First-principles data

RPBE//r2SCAN+rVV10 gives the reaction Ga* + 3 F* + 3 SiCl4(g) → Ga vacancy + GaCl3(g) + 3 SiFCl3(g) at a top Ga atom (originally bonded to 6 F) on GaF3(01-12) at its sixfold site (2.01 nm² cell) (remark: r2SCAN+rVV10 missed its lab check on which materials etch) an energy change of the overall reaction per etched atom of -0.41 eV.

detailed balance with unit sticking on rev-vdW-DF2 gives SiH3N(CH3)2(ads) on Mo(111) (remark: this method missed its lab check on binding energies; some starts fell apart, so it may be short-lived) a desorption rate constant at 200 °C, log10(k/s⁻¹) of -6.3, a desorption rate constant at 300 °C, log10(k/s⁻¹) of -2.1 and a desorption rate constant at 400 °C, log10(k/s⁻¹) of 0.9.

r2SCAN+rVV10//rev-vdW-DF2 gives the elementary step SiH2N(C(CH3)(NCH3))(CH3)* → SiHN(C(CH3)(NCH3))(CH3)* + H* on CoSi(100) with mixed Co/Si termination (remark: the same calculation in rev-vdW-DF2 missed its lab check; the slab's lower magnetic state isn't used; the top lies below the separated reactants or products) an activation barrier relative to the adsorbed reactant of 0.15 eV.

r2SCAN-D4//ωB97X-D3(BJ) gives the gas-phase dissociative ionization e⁻ + Sn(CH2tBu)Cl3 → SnCl3 + CH2tBu⁺ (rearranged) + 2 e⁻ (remark: not checked against measurements) a thermochemical threshold E_th(0 K) of 9.04 eV.

r2SCAN ΔSCF predicts that the metal atom (of those within 4 Å) whose 1s level changes most at an O vacancy (charge +2) in low-density amorphous structure of InGaZnO4 at 5.24 grams per cubic centimetre (remark: not checked against measurements; a learned potential made the glass; without the cell's charged background, about 0.2 eV higher per unit of positive charge; some sites aren't minima in HSE06; some sites include a lasting rearrangement of the glass) has an average In 3d chemical shift at 5 indium sites from the mean indium binding energy in the defect-free film of 0.65 eV, a minimum In 3d core-level shift (CLS) across 5 In sites, referenced to the mean In binding energy in the defect-free film of 0.34 eV and an In 3d binding energy minus its mean over In atoms in the defect-free film, highest of 5 sites where the atom in question is In of 1.18 eV.

HSE06 + Boltzmann transport with a constant mean free path predicts that monoclinic Ni13In9 (C2/m, monoclinic) (relaxed using the r2SCAN functional, b the shortest axis and a the longest) (remark: the same calculation in r2SCAN missed its lab check) has a direction-averaged ordinary low-field Hall coefficient R_H at 295 K (negative for electrons) of -1.61 ×10⁻¹⁰ m³/C.

PBE0-D3(BJ) on r2SCAN+rVV10 geometries predicts that the reaction Hf-O + HCl → Hf-Cl + H-O of one molecule with one Hf-O bond in amorphous HfSiO4 (at one 2.24 Å bond picked as typical, with the attacked Hf bonded to 6 O, and the leaving O to 1 Si and 2 Hf at angles of 104° and 127° to the bond) (remark: the same calculation in r2SCAN+rVV10 missed its lab check on reaction energies; a learned potential made the glass; other bonds change too; the search is unsure in glasses with a metal; the molecule splits at another bond first; the attacked bond doesn't fully break) has an energy of reaction from the separated gas molecule and glass, negative when energetically favored of 0.44 eV.

PBEsol on r2SCAN geometries predicts that one impact of a neutral 25 eV H atom on Si(100)-(2×1), with one Br on each dimer atom (incident along the normal, on a line that passes 0.93 Å from Br 2.1 Å above the top and 0.70 Å from Si at the top, slab at 0 K, at the moment of the greatest force on the projectile) (remark: not checked against measurements; one trajectory, not a mean) has a potential energy with respect to the substrate at rest and the projectile at infinite separation of 4.09 eV.

r²SCAN predicts that Fe substituting for Al at the (110) antiphase boundary in cubic aluminium arsenide (F-43m, cubic) (translated along the interface relative to the ideal geometry, total charge 0) has a distance between iron and its closest atom, for Fe on the site nearest the fault plane of 2.385 Å, a nearest-neighbor distance of Fe far from the fault of 2.439 Å and a relaxation volume at a bulk-like site far from the fault plane of -0.9 Å3.

HSE06 (relaxed in HSE06) gives a single N-for-O substitution in amorphous-phase In2O3 (O site, pre-defect bonds to In of 2.02/2.10/2.16 Å, E_F = E_C, vs. ½N2 and ½O2) (remark: a learned potential made the glass; not checked against measurements, and a related check on crystals missed; one site in one model) a charged-state formation energy (q = +1) of 5.06 eV, a charged-state formation energy (q = 0) of 4.57 eV and a charged-state formation energy (q = -1) of 4.65 eV.

HSE06 ΔSCF on r2SCAN+rVV10 geometries predicts that a C atom (bonded to 3 C and La; one of 3 alike) of intact adsorbed La(iPrCp)3 on α-cristobalite SiO2(101) with 4.9 single silanols per nm² (coverage 0.61 per nm²) (remark: not checked against measurements; less sure, as electrons probably drifted into a level that the hole pulls down) has a core-level C 1s binding-energy shift (relative to C bonded to 3 C and La in gaseous La(iPrCp)3) of -0.37 eV.

PBEsol predicts that Zn substituting for Si at the (112)[1-10] symmetric tilt grain boundary in C11b MoSi2 (one solute atom per 0.82 nm²) (remark: not checked against measurements) has an effect of solute on work of separation, per solute atom, Rice-Wang (positive = cohesion-enhancing, negative = embrittling), ground-state solute site on either fracture surface of -0.27 eV.

B2GP-PLYP-D3(BJ)//ωB97X-D3(BJ) gives the gas-phase dissociative electron attachment e⁻ + LaMeCl2 → LaMeCl + Cl⁻ (remark: not checked against measurements) a thermochemical threshold E_th(0 K) of 1.73 eV.

PBEsol (partly with r2SCAN force constants) + T-matrix and Boltzmann transport gives a Be-on-Si substitution (Be_Si) in beta-trisilicon tetranitride (q = -2, without phonon-carrier scattering, orientational average) (remark: the same calculation in r2SCAN missed its lab check on dopants that give free carriers; the defect's scattering is probably a little low; the change in the bonds probably reaches beyond the atoms calculated; this method makes the pure crystal's conductivity far too high; a defect's relative effect may be much too large) a critical defect density n_c for a 10% loss of lattice thermal conductivity (LTC) at 300 K of 3.9e+19 cm⁻³ and a critical defect density n_c for a 50% loss of lattice thermal conductivity (LTC) at 300 K of 6.4e+20 cm⁻³.

r²SCAN predicts that an O atom (bonded to 3 In; 3.66 Å from the defect) at interstitial H (charge -1; as a hydroxyl; nearest metals In at 2.5 Å, In at 2.6 Å, In at 2.8 Å, In at 2.8 Å and Zn at 3.4 Å) in amorphous indium gallium zinc oxide with an atomic ratio of In:Ga:Zn = 10:1:1 (remark: such values missed their lab check; a learned potential made the glass; it may ionize in a larger cell; metals trap two of the electrons, and in HSE06 such forms are almost never as stable as charge +1) has a ¹⁷O quadrupole coupling C_Q (eQV_zz/h) of 4.75 MHz and a η_Q of 0.39.

r2SCAN-D4//ωB97X-D3(BJ) predicts that the gas-phase dissociative ionization e⁻ + Ta(NH2)2 → Ta(NH2) + NH2⁺ + 2 e⁻ (remark: not checked against measurements) has a thermochemical threshold E_th(0 K) of 15.37 eV.